{"compound": "InNbRu2", "space_group": "#225", "method": "HSE06", "calculated band gap E_g [eV]": 0.15}